Computed values

1. GaSc₂BN₄ (Pm, monoclinic): DFT-PBE electron band mass 0.82 mₑ
2. Al4B3P7 (Cm), +0.5% biaxial strain in the (001) plane: DFT-PBE (remark: doubtful) electron band mass 0.34 mₑ
3. LuGaO₃ (C2/m, monoclinic): DFT (r2SCAN) electron band mass 0.36 mₑ
4. 4H-gallium monoselenide, +0.5% uniaxial strain along [11-20]: DFT (LDA) electron band mass 0.10 mₑ; vs observed: unstrained GaSe (phase not stated): electron mass 0.3 m_e (along c, direct-gap conduction band minimum)
5. MoSSe (P6̄m2, hexagonal), -1% uniaxial strain along [11-20]: PBE+D3(BJ) (remark: doubtful) electron band mass 0.67 mₑ
6. SnSi₄C₇ (P6̄, hexagonal): PBE+D3 (remark: doubtful: the gap is so narrow that the bands may be inverted) electron band mass 0.05 mₑ
7. SnCdSSe (R3m, rhombohedral): DFT-PBE electron band mass 0.51 mₑ
8. ordered Sr₀.₅Ca₀.₅SnO₃ (P4/mmm, tetragonal): LDA+U electron band mass 0.16 mₑ
9. ordered PbHf₀.₅Zr₀.₅O₃ (P4mm, tetragonal), -1% biaxial strain in the (100) plane: DFT-PBEsol electron band mass 0.31 mₑ
10. ordered Ga₀.₈Al₀.₂P (Imm2, orthorhombic), -3.6% biaxial strain in the (001) plane: revPBE+D3(BJ) (remark: doubtful: differences from other cells or methods may come from unequal k-meshes, smearings or other settings) electron band mass 0.31 mₑ
11. Ga2AlP3 (P3m1): LDA+SOC electron band mass 0.36 mₑ
12. ZnInGaTe4 (C2), +3% biaxial strain in the (001) plane: WC electron band mass 0.09 mₑ
13. BaLiTeF (P4/nmm): DFT-PBE electron band mass 0.50 mₑ
14. ZrSi3C4 (P3m1): DFT (r2SCAN) electron band mass 0.66 mₑ
15. CaCdAsI (Pmm2): TASK electron band mass 0.27 mₑ
16. SnHfO₂S (P4/mmm, tetragonal): AM05 electron band mass 0.12 mₑ
17. α-Si3N4 (P31c), +0.5% biaxial strain in the (0001) plane: GFN1-xTB (tight binding) electron band mass 0.83 mₑ; vs observed: Si3N4 (amorphous): electron mass 0.5 m_e (film, approximate value)
18. ordered Mg₂Sn₀.₅Si₀.₅O₄ (F4̄3m, cubic), -2.4% biaxial strain in the (001) plane: vdW-DF-C09 electron band mass 0.33 mₑ
19. titanium(IV) oxide-II (Pbcn, orthorhombic): DFT (r2SCAN) (remark: doubtful) electron band mass 2.05 mₑ; vs observed: TiO2 (anatase, I41/amd): electron mass 1 m_e (approximate)
20. SnZnSe₂ (R3m, rhombohedral): DFT (LDA) electron band mass 0.34 mₑ
21. cubic aluminium arsenide, +1.6% biaxial strain in the (110) plane: GLLB-SC (remark: doubtful) electron band mass 0.33 mₑ; vs observed: unstrained AlAs (F-43m): electron mass 0.35 m_e (density-of-states, approximate)
22. ordered Mg₀.₅Zn₀.₅Te (P3m1, trigonal), +2.4% biaxial strain in the (0001) plane, other dimensions held: PBE+D3 electron band mass 0.12 mₑ
23. Na₅AuO₂S (P4/mmm, tetragonal), -2.4% biaxial strain in the (001) plane: DFT-PBE electron band mass 0.47 mₑ
24. Tl3AsS3 (R3m), +2.25% shear strain between [0001] and [11-20]: DFT-PBEsol electron band mass 0.31 mₑ